Computed values

r²SCAN run on diamond cubic Si (space group Fd-3m), Ge on Si's site next to Zn on Si's site, net spin 2 μB at charge 0 and 1 μB at charge -1 (remark: the spin is unsure; depends on the cell's size; such energies were too low in their lab check) finished: vertical emission energy for radiative electron capture at charge state 0 = 0.53 eV, vertical absorption energy for exciting an electron from the defect at charge -1 to the conduction band = 0.62 eV, vertical PL energy, valence band hole captured by the defect at q = -1 = 0.16 eV, vertical absorption energy for exciting a valence band electron to the defect at charge 0 = 0.25 eV
HISS run on monoclinic ZrO2, interstitial C atom (C_{i}), net spin 0 μB at charge 0 and 1 μB at charge -1, in a metastable form at charge 0 (remark: one charge is never the lowest (negative U); a lower electronic state was found; such values missed their lab check) finished: vertical emission energy for radiative electron capture at charge state 0 = 0.34 eV, vertical absorption energy for exciting an electron from the defect at charge -1 to the conduction band = 3.46 eV
r²SCAN run on monoclinic HfO2, complex of a vacancy on the O sublattice and N on the O site (VO–NO), on the O site with 4 Hf neighbours at a mean 2.20 Å and the O site with 4 Hf neighbours at a mean 2.20 Å, net spin 1 μB at charge 0 and 0 μB at charge -1, in a metastable form at charge 0 (remark: such energies were too low in their lab check) finished: vertical emission energy for radiative electron capture at charge state 0 = 0.46 eV, vertical absorption energy for exciting an electron from the defect at charge -1 to the conduction band = 2.25 eV
r²SCAN run on ZrHfO4 (space group Pc), complex of a vacancy on the O sublattice and Sc on the Hf site (VO–ScHf), on the O site with 2 Hf + 1 Zr neighbours at a mean 2.11 Å, net spin 1 μB at charge +2 and 0 μB at charge +1 (remark: one charge would lose its carrier to a band; such energies were too low in their lab check) finished: vertical emission energy for radiative electron capture at charge state +2 = 3.61 eV